First-principles data

stannous oxide (SnO), neutral point defect V_Sn in a sheet, supercell size: 36 atoms
functional: DFT-PBE
work function φ: 5.15 eV